Calculated properties

Calculations on (CH<sub>3</sub>)<sub>3</sub>CNH<sub>2</sub> adsorbed on NH-precovered Ru(0001) with 7.9 NH per nm² (1.02 nm² cell) with optB88-vdW//rev-vdW-DF2 (remark: the same calculation in rev-vdW-DF2 missed its lab check on clean surfaces; the layer rearranges into a higher form than its reference, and a lower one may exist) yield a chemisorption or physisorption energy (negative if bound) of -0.85 eV and a change in adsorbate binding energy from the clean surface (positive = weakened, negative = strengthened) of 0.64 eV. Calculations on K diffusion by exchange with a vacancy in dinickel silicide (No. 62) (on Ni's site, paired with a vacancy of Ni, axes b < a < c) with optB86b-vdW on r2SCAN geometries (remark: not checked against measurements; the host rearranges differently round the pair and the lone vacancy; in the lowest pair an atom of Si has filled the Ni vacancy and left its own site empty) yield a solute–vacancy binding enthalpy at 0 K (positive when the pair is bound) of 0.65 eV. With HSE06, we obtain for a pair made of Li on the Ga site and Hf on the Ga site in monoclinic gallium oxide (in its lowest form at each charge) (remark: the supercell may bias an open shell's anisotropy; not checked against measurements) a lowest principal value of the force dipole tensor at defect charge q = 0 (positive when it dilates the crystal) of 10.0 eV, a middle principal value of the elastic dipole tensor P<sub>ij</sub> at q = 0 (positive = expands the crystal) of 12.1 eV and a P<sub>1</sub> in the 0 charge state (elastic dipole principal values ordered P<sub>1</sub> ≥ P<sub>2</sub> ≥ P<sub>3</sub>, positive for dilatation of the crystal) of 14.5 eV. With r2SCAN, we obtain for an In atom (bonded to 5 O; 3.81 Å from the defect) at interstitial H (charge -1; as a hydroxyl; nearest metals In at 2.4 Å, Ga at 2.4 Å, Ga at 2.5 Å, Ga at 2.8 Å and Ga at 3.1 Å) in a-InGaO (In:Ga = 1:1) (remark: not checked against measurements; a learned potential made the glass; it may ionize in a larger cell; metals trap two of the electrons, and in HSE06 such forms are almost never as stable as charge +1; without the cell's charged background, about 0.2 eV higher per unit of positive charge; with the core hole its sign may differ) an In 1s BE shift (initial state only) vs. mean In BE of the defect-free film of 0.10 eV and an In 1s binding energy shift in the initial-state approximation, relative to the same atom without the defect of 0.21 eV. With HSE06, we obtain for a Ga vacancy near the interface of SiO2 on the polar faces of Al0.25Ga0.75N (5.8 Å into the Al0.25Ga0.75N from interface 1, the metal face, (0001), of Al0.25Ga0.75N against SiO2, at a site bonded to 4 N) (remark: one site in one model; a metastable level; the defect moves or rebonds away from this site; a broken-symmetry spin state; this method missed its lab check; includes rebonding) a vertical transition level relative to the valence band maximum of Al<sub>0.25</sub>Ga<sub>0.75</sub>N, q = +2 → +1 of 2.34 eV, an energy gained by relaxing the defect in charge state +1 from the geometry of charge state +2 of 1.50 eV and a ΔQ = (Σ m<sub>i</sub> ΔR_i²)^½ between charge states +2 and +1 of 12.6 amu^½ Å. Calculations on the reaction Cu(hfac)2* + H* → Cu(hfac)* + Hhfac* on Al/Cu-terminated θ-CuAl2(101) (Hhfac: hexafluoroacetylacetone (enol), hfac: hexafluoroacetylacetonate) with rev-vdW-DF2 (remark: this method puts whole depositions too far uphill; a bond is so stretched that an adsorbate may be little more than its pieces) yield an energy change of the surface reaction, each species adsorbed on its own of -0.94 eV. Calculations on the aqueous conversion of [Sn(C5H7O2)(OH)(H2O)] (distorted seesaw, singlet, ligand bound by 2 carbonyl O) to [Sn(C5H7O2)(OH)] (trigonal pyramidal, singlet, ligand bound by 2 carbonyl O) (balanced by liquid water; ligand, in any protonation state: acetylacetonate) with ωB97M-V/SMD//B3LYP-D4 with no outer waters (remark: not checked against measurements) yield a standard Gibbs energy change (ΔG°, 25 °C) of -9.8 kJ mol⁻¹. Calculations on the gas-phase dissociative ionization e⁻ + Te(OH)(OtBu) → Te(OH)⁺ + OtBu + 2 e⁻ with ωB97M-V//ωB97X-D3(BJ) (remark: not checked against measurements) yield a thermochemical threshold at 0 K of 11.03 eV. Calculations on the removal of one surface atom as TaO2(g) on initially bare cubic TaN(100), after replacing 1.3 N per nm² by 2 O each (0.77 nm² cell) with RPBE//r2SCAN+rVV10 (remark: not checked against measurements; a rebuilt layer, which a real surface needn't reach; an upper bound; r2SCAN+rVV10's magnetism here may be an artefact; the starting surface has a lower form) yield an energy required for removal at the least strongly held site found, any ligands being taken from the surface of 7.86 eV. Calculations on the etch step (*Ge)GeH2Cl → *GeH + GeHCl(g) (GeHCl leaving) on Ge(111):H (1 H per top Ge) (1.25 nm² cell) with r2SCAN+rVV10 (remark: this method missed its lab check on desorption) yield an energy of reaction to form the isolated products of 1.82 eV. With r2SCAN molecular dynamics, we obtain for one impact of a neutral 5 eV O atom on single-layer MoS<sub>2</sub> (incident along the normal, aimed at a point 0.1 Å from the highest Mo atom, on a line that passes 1.77 Å from S at the top and 1.80 Å from S at the top, slab at 0 K, depths below the host's highest atom, negative above it) (remark: the total energy wasn't well conserved; one trajectory, not a mean) a total kinetic energy of the slab atoms after 1.2 fs of 0.00 eV, a total kinetic energy of the slab atoms after 9.2 fs of 0.00 eV, a total kinetic energy of the slab atoms after 17.3 fs of 0.00 eV, a total kinetic energy of the slab atoms after 25.8 fs of 0.04 eV, a total kinetic energy of the slab atoms after 35.2 fs of 0.30 eV and a total kinetic energy of the slab atoms after 50 fs of 2.55 eV. With PBEsol ΔSCF on r2SCAN+rVV10 geometries, we obtain for a surface N atom (bonded to 3 Al, and to Ta of the adsorbate; 0.1 Å above the adsorbate-free surface's top heavy atom) beside reacted TaCl5 (split into Cl4Ta (on Al and N) and Cl (on Al)) on bare AlN(10-10) (coverage 1.08 per nm²) (remark: its lab check passed, but had no case like this; other products may be lower) an E<sub>B</sub>(N 1s) (adsorbate-free surface E<sub>vac</sub> = 0, calibrated to one experimental line) of 401.82 eV and a nitrogen 1s core-electron binding energy shift (ΔCEBE) from the same level in the substrate of 0.46 eV. Calculations on the acid dissociation [Pd(C<sub>2</sub>O<sub>4</sub>)(H<sub>2</sub>O)<sub>2</sub>] ⇌ [Pd(C<sub>2</sub>O<sub>4</sub>)(OH)(H<sub>2</sub>O)]⁻ + H⁺ in water (ligand, in any protonation state: oxalate) with DLPNO-CCSD(T)/CBS//B3LYP-D4 plus ωB97M-V/SMD solvation with no outer waters and a literature proton hydration energy (remark: the same calculation in ωB97M-V/SMD missed its lab check; the method's mean absolute error on like measurements is 4.4 log units) yield a pK_a at 25 °C of 6.9. Calculations on Fe diffusion by exchange with a vacancy in tungsten carbide (No. 187) (on W's site, paired with a vacancy of W) with RPBE on r2SCAN geometries (remark: the same calculation in r2SCAN missed its lab check) yield a diffusion activation energy at constant vacancy concentration of 3.37 eV. With HSE06 on r2SCAN geometries, we obtain for a Ga atom (bonded to 4 O; 2.74 Å from the defect) at an O vacancy (charge +2; the missing O was bonded to 3 Ga; nearest metals Ga at 2.1 Å, Ga at 2.6 Å, Ga at 2.7 Å, Ga at 2.9 Å and Ga at 3.8 Å) in a-GaZnO (Ga:Zn = 5:1) (remark: such values missed their lab check; a learned potential made the glass; includes a lasting rearrangement of the glass) a ⁷¹Ga QCC (C_Q) of 9.1 MHz. Calculations on Cl diffusion along the Σ9 (221)[1-10] symmetric tilt grain boundary in bcc Mo with PBEsol (remark: the same calculation in r2SCAN missed its lab check) yield a Q = E<sub>f</sub> + E<sub>m</sub> along [1-10] (E<sub>f</sub> = 0 if no defect must form) of 1.86 eV, a Q = E<sub>f</sub> + E<sub>m</sub> along [11-4] (E<sub>f</sub> = 0 if no defect must form) of 2.06 eV, a minimum activation energy over directions, referenced to bulk diffusion of -1.30 eV and an activation energy in the easiest direction minus the bulk value, plus the segregation energy of -3.37 eV.